the product complex of the gas-phase abstraction NbF5 + GeH3 → NbF4 + GeH3F, doublet; PW6B95-D3(BJ)//ωB97X-D3(BJ) (remark: not checked against measurements); enthalpy at 298 K relative to the separated reactants: -79.4 kJ/mol
the reactant complex of the gas-phase abstraction CuCl + GeH3 → Cu + GeH3Cl, doublet; r2SCAN-D4//ωB97X-D3(BJ) (remark: not checked against measurements); enthalpy at 298 K relative to the separated reactants: -163.9 kJ/mol
pre-reaction complex of the gas-phase protolysis RhCl(CO)₂ + CH₃CH₂OH → Rh(CH₃CH₂O)(CO)₂ + HCl, singlet; r2SCAN-D4//ωB97X-D3(BJ) (remark: not checked against measurements); enthalpy at 298 K relative to the separated reactants: -126.0 kJ/mol
reactant complex of the gas-phase ligand exchange SiH2(CH2CH3)(N(CH3)2) + Zn(C2H5)2 → SiH(CH2CH3)2(N(CH3)2) + ZnH(C2H5), singlet; r2SCAN-D4//ωB97X-D3(BJ) (remark: not checked against measurements); enthalpy at 298 K relative to the separated reactants: -29.4 kJ/mol
reactant complex of the gas-phase abstraction W((CH3)3CN)2(N(CH3)2)2 + H → W(CH3C(CH2)(CH3)N)((CH3)3CN)(N(CH3)2)2 + H2, doublet; PW6B95-D3(BJ)//ωB97X-D3(BJ) (remark: not checked against measurements); enthalpy at 298 K relative to the separated reactants: -45.3 kJ/mol
reactant complex of the gas-phase oxidative addition RhCp + PH3 → RhH(PH2)Cp, triplet; PBE0-D3(BJ)//ωB97X-D3(BJ) (remark: not checked against measurements); enthalpy at 298 K relative to the separated reactants: -160.8 kJ/mol
product complex of the gas-phase ligand exchange Rh(hfac)(CO)2 + SiH2I2 → RhI(CO)2 + SiH2IOC(CF3)(CHC(CF3)(O)), singlet; hfac: hexafluoroacetylacetonate; r2SCAN-D4//ωB97X-D3(BJ) (remark: not checked against measurements); enthalpy at 298 K relative to the separated reactants: -32.2 kJ/mol
the reactant complex of the gas-phase protolysis SnCl4 + CH3CH2OH → Sn(CH3CH2O)Cl3 + HCl, singlet; PBE0-D3(BJ)//ωB97X-D3(BJ) (remark: not checked against measurements); enthalpy at 298 K relative to the separated reactants: -39.0 kJ/mol
the reactant complex of the gas-phase protolysis HfCl4 + CH3CH(CH3)OH → Hf(CH3CH(CH3)O)Cl3 + HCl, singlet; ωB97M-V//ωB97X-D3(BJ) (remark: not checked against measurements); enthalpy at 298 K relative to the separated reactants: -93.3 kJ/mol
reactant complex of the gas-phase oxidative addition Rh(hfac)(CO) + HI → RhH(hfac)I(CO), singlet; hfac: hexafluoroacetylacetonate; r2SCAN-D4//ωB97X-D3(BJ) (remark: not checked against measurements); enthalpy at 298 K relative to the separated reactants: -111.1 kJ/mol
pre-reaction complex of the gas-phase protolysis Ga(CH₃)(OH)₂ + H₂O → Ga(OH)₃ + CH₄, singlet; ωB97M-V//ωB97X-D3(BJ) (remark: not checked against measurements); enthalpy at 298 K relative to the separated reactants: -51.0 kJ/mol
the reactant complex of the gas-phase ligand exchange Cu(hfac)(vtms) + BH3 → CuH(vtms) + BH2OC(CF3)(CHC(CF3)(O)), singlet; hfac: hexafluoroacetylacetonate, vtms: vinyltrimethylsilane, SiC5H12; ωB97M-V//ωB97X-D3(BJ) (remark: not checked against measurements); enthalpy at 298 K relative to the separated reactants: -53.7 kJ/mol
reactant adduct in the vapor-phase ligand-exchange step ZrH₃Cl + BH₃ → ZrH₄ + BH₂Cl, singlet; PW6B95-D3(BJ)//ωB97X-D3(BJ) (remark: not checked against measurements); enthalpy at 298 K relative to the separated reactants: -255.3 kJ/mol
the reactant complex of the gas-phase protolysis RuCl4 + H2O2 → Ru(OOH)Cl3 + HCl, singlet; PW6B95-D3(BJ)//ωB97X-D3(BJ) (remark: not checked against measurements; a ground state's spin is unsure); enthalpy at 298 K relative to the separated reactants: -47.6 kJ/mol
the reactant complex of the gas-phase protolysis AlF3 + CH3C(O)OH → Al(CH3C(O)O)F2 + HF, singlet; PW6B95-D3(BJ)//ωB97X-D3(BJ) (remark: not checked against measurements); enthalpy at 298 K relative to the separated reactants: -172.4 kJ/mol
reaction intermediate of NiCl₂ + N₂H₄ → Ni(NH₂)₂Cl₂ (oxidative addition, gas phase), triplet, with both the old and the new bonds; PBE0-D3(BJ)//ωB97X-D3(BJ) (remark: not checked against measurements); enthalpy at 298 K relative to the separated reactants: -116.1 kJ/mol
the reactant complex of the gas-phase protolysis RhF6 + CH3CH2OH → Rh(CH3CH2O)F5 + HF, quartet; r2SCAN-D4//ωB97X-D3(BJ) (remark: not checked against measurements); enthalpy at 298 K relative to the separated reactants: -83.4 kJ/mol
the product complex of the gas-phase ligand exchange Ru(CH3)Cp(CO)2 + AlCl3 → RuCpCl(CO)2 + Al(CH3)Cl2, singlet; r2SCAN-D4//ωB97X-D3(BJ) (remark: not checked against measurements); enthalpy at 298 K relative to the separated reactants: -56.8 kJ/mol
the reactant complex of the gas-phase abstraction Ga(C2H5)3 + O → Ga(C2H4)(C2H5)2 + OH, triplet; ωB97M-V//ωB97X-D3(BJ) (remark: not checked against measurements); enthalpy at 298 K relative to the separated reactants: -146.3 kJ/mol
reactant complex of the gas-phase abstraction Cu(P(CH3)3)Cp + OH → Cu(P(CH2)(CH3)2)Cp + H2O, doublet; ωB97M-V//ωB97X-D3(BJ) (remark: not checked against measurements); enthalpy at 298 K relative to the separated reactants: -164.6 kJ/mol
post-reaction complex for the gas-phase ligand metathesis Rh(CH₃)₃F₃ + Al(CH₃)₃ → Rh(CH₃)₄F₂ + Al(CH₃)₂F, doublet; r2SCAN-D4//ωB97X-D3(BJ) (remark: not checked against measurements; a species has a lower, rearranged form); enthalpy at 298 K relative to the separated reactants: -312.7 kJ/mol
Ti(CH₃CH(CH₃)O)4·HCOOH reactant complex preceding gas-phase protolysis to Ti(CH₃CH(CH₃)O)3(HCOO) + CH₃CH(CH₃)OH, singlet; PW6B95-D3(BJ)//ωB97X-D3(BJ) (remark: not checked against measurements); enthalpy at 298 K relative to the separated reactants: -57.3 kJ/mol
reactant complex of the gas-phase oxidative addition TaHCp2 + N2H4 → TaH(NH2)2Cp2, triplet; r2SCAN-D4//ωB97X-D3(BJ) (remark: not checked against measurements; strong spin-orbit coupling is left out); enthalpy at 298 K relative to the separated reactants: -18.3 kJ/mol
product complex for the gas-phase protonolysis reaction WH₂Cl₄ + H₂ → WH₃Cl₃ + HCl, singlet; r2SCAN-D4//ωB97X-D3(BJ) (ωB97X-V for some structures) (remark: not checked against measurements); enthalpy at 298 K relative to the separated reactants: 40.3 kJ/mol
the reactant complex of the gas-phase ligand exchange BHCl2 + BH3 → BH2Cl + BH2Cl, singlet; PBE0-D3(BJ)//ωB97X-D3(BJ) (remark: not checked against measurements); enthalpy at 298 K relative to the separated reactants: -119.0 kJ/mol
intermediate in the gas-phase ligand-exchange reaction CoCl₂ + Al(C₂H₅)₃ → Co(C₂H₅)Cl + Al(C₂H₅)₂Cl, quartet, with both the old and the new bonds; ωB97M-V//ωB97X-D3(BJ) (remark: not checked against measurements); enthalpy at 298 K relative to the separated reactants: -133.2 kJ/mol
reactant complex of the gas-phase oxidative addition Ru(Me-amd)2(CO) + N2H4 → Ru(Me-amd)2(NH2)2(CO), singlet; Me-amd: N,N'-dimethylacetamidinate; ωB97M-V//ωB97X-D3(BJ) (remark: not checked against measurements); enthalpy at 298 K relative to the separated reactants: -121.8 kJ/mol
encounter complex of YCl₃ and HN(CH₃)₂ in the gas-phase protolysis yielding Y(N(CH₃)₂)Cl₂ and HCl, singlet; PW6B95-D3(BJ)//ωB97X-D3(BJ) (remark: not checked against measurements); enthalpy at 298 K relative to the separated reactants: -158.0 kJ/mol
pre-reaction complex of the gas-phase protolysis Rh(NH₂)₂F₄ + NH₃ → Rh(NH₂)₃F₃ + HF, quartet; ωB97M-V//ωB97X-D3(BJ) (remark: not checked against measurements); enthalpy at 298 K relative to the separated reactants: -36.1 kJ/mol
post-reaction complex for the gas-phase ligand metathesis MoO₂Br₂ + Ga(CH₃)₃ → MoO₂(CH₃)Br + Ga(CH₃)₂Br, singlet; ωB97M-V//ωB97X-D3(BJ) (remark: not checked against measurements); enthalpy at 298 K relative to the separated reactants: -99.6 kJ/mol
product complex of the gas-phase reaction Hf(CH3O)(MeCp)2(CH3) + SiH(NH2)3 → HfH(MeCp)2(CH3) + Si(NH2)3(OCH3), singlet; second reactant: a molecular model of a hydride on nitride; surface modeled: silicon nitride; PBE0-D3(BJ)//ωB97X-D3(BJ) (remark: not checked against measurements); enthalpy at 298 K relative to the separated reactants: -3.4 kJ/mol
product complex of the gas-phase abstraction Si(CH3)3(N(CH3)2) + F → Si(CH3)3(N(CH2)(CH3)) + HF, doublet; PW6B95-D3(BJ)//ωB97X-D3(BJ) (remark: not checked against measurements); enthalpy at 298 K relative to the separated reactants: -224.2 kJ/mol